ThCr2Si2-type Pd2BaAs2 (space group I4/mmm) was studied in r2SCAN meta-GGA, where its density of states within about 0.2 eV of the Fermi level equals 0.436 states/eV per atom.

ordered Na0.5Li0.5S (space group P3m1) (+1.5% biaxial strain parallel to (0001)) was studied in HSE06@PBE, where its calculated smallest direct gap equals 2.342 eV.

ZnSiN2 (space group P3m1) was studied in r2SCAN+D3(BJ), where its mean electron mass equals 0.27 m_e.

ScAlO3 (space group R3c) (+1% uniaxial strain along [1-100]) was studied in r2SCAN meta-GGA, where its hole mass (harmonic mean over directions) equals 1.093 m_e, its energy relative to the unstrained cell equals 0.939 meV/atom and its uniaxial stress, positive in tension equals 3.027 GPa.

Ni3ISn2N (space group R3m) (-1% uniaxial deformation along [1-100]) was studied in MACE-MPA-0 (machine-learned potential), where its energy relative to the unstrained cell equals 0.236 meV/atom and its uniaxial stress, positive in tension equals -0.448 GPa.

Heusler InMgNi2 was studied in DFT (PBEsol), where its energy of formation equals -0.2 eV/atom.

ordered InGa0.5Al0.5O3 (space group P-6m2) (+2% biaxial strain in (0001), no Poisson relaxation) was studied in MACE-MPA-0 (machine-learned potential) (remark: without LO-TO splitting), where its top optical phonon equals 664 cm-1.

Fe2P (space group P-62m) (spins ferromagnetic) was studied in DFT (PBEsol), where its lattice constant a equals 5.715 Å, its lattice constant c equals 3.404 Å, its density equals 7.381 g/cm³ and its mean distance to the nearest neighbour equals 2.229 Å. Measurements on Fe2P (C22 type, P-62m) find a = 5.864, c = 3.46 Å (X-ray diffraction). Measurements on Fe2P (hexagonal, P-62m) find a density of 6.8 g/cm³ (298 K).

CuNi2Co5 (space group P3m1) (in the Co5Ag2Cu lattice) was studied in LDA (VWN), where its net moment equals 1.2 μB/atom.

Within PBE+U, MnLiRbO3 (space group Cmcm) is found to have a net moment of 0.0 μB/atom.

Within PBE+D3(BJ), BeIBr (space group Ima2) (-3.6% biaxial strain in the (001) plane) is found to have a calculated smallest direct gap of 4.338 eV.

CoFeO2 (space group P-3m1) was studied in DFT (PBEsol), where its energy of formation equals -0.7 eV/atom.

Zn3Ag3AsP2 (space group P-6) was studied in DFT (PBEsol), where its volume equals 17 Å³/atom.

Within SCAN, NaCl-type HfC is found to have a density of states within about 0.2 eV of the Fermi level of 0.125 states/eV per atom.

Within DFT (PBEsol), InAlS3 (space group R3c) (+2% biaxial strain in the (0001) plane, other dimensions held) is found to have a mean distance to the nearest neighbour of 2.459 Å, a shortest distance from S to its first shell of neighbours of 2.432 Å and a longest distance from S to its first shell of neighbours of 2.702 Å.

Within DFT (PBE), B20 RuSi (+1.5% uniaxial deformation along [111]) is found to have a lattice constant a of 4.747 Å, a density of 8.019 g/cm³, a mean distance to the nearest neighbour of 2.395 Å, a shortest distance from Ru to its first shell of neighbours of 2.389 Å, a longest distance from Ru to its first shell of neighbours of 2.936 Å and a mean transverse strain of -0.333 %. Experiment gives unstrained RuSi (FeSi type, P213) a = 4.703 Å. Experiment gives unstrained RuSi (cubic, T^4, P213) a density of 8.3 g/cm³.

Ga6NP5 (space group C222) (+2.4% biaxial strain parallel to (001)) was studied in DFT (PBE), where its calculated smallest direct gap equals 0.548 eV.

NbScGe2 (space group Amm2) was studied in DFT (PBEsol), where its density of states within about 0.2 eV of the Fermi level equals 0.578 states/eV per atom and its mean Fermi velocity equals 3.553 10⁵ m/s.

ordered Ba0.5Sr0.5NbO3 (space group P4/mmm) (+6.75% [110]/[001] shear strain) was studied in SevenNet-l3i5 (machine-learned potential), where its energy relative to the unstrained cell equals 10.87 meV/atom and its shear stress equals 3.719 GPa.

ordered Ga0.5Al0.5As0.5Sb0.5 (space group R3m) was studied in DFT (PBE), where its shear modulus (Hill average) equals 34.03 GPa, its Young's modulus (Hill average) equals 84.55 GPa, its elastic constant C11 equals 106.2 GPa, its elastic constant C12 equals 31.98 GPa and its elastic constant C13 equals 25.72 GPa.

RuNiCo (space group Imm2) was studied in DFT (PBE) (remark: doubtful: it includes the strain energy of another functional's geometry), where its energy of formation equals 0.1 eV/atom.

Within SCAN, NbTi2HfSi8 (space group Pm) is found to have a density of states within about 0.4 eV of the Fermi level of 0.342 states/eV per atom.

Sn2NiCoCu4 (space group Amm2) (-2.4% uniaxial deformation along [001]) was studied in DFT (PBE), where its lattice constant a equals 4.352 Å, its lattice constant b equals 5.397 Å, its lattice constant c equals 9.363 Å, its density equals 9.199 g/cm³, its mean distance to the nearest neighbour equals 2.581 Å and its shortest distance from Cu to its first shell of neighbours equals 2.534 Å.

Within PET-MAD-S 1.6 (machine-learned potential), CuAuRb6O2 (space group P-6m2) (+2.4% biaxial strain parallel to (0001)) is found to have a volume of 36 Å³/atom.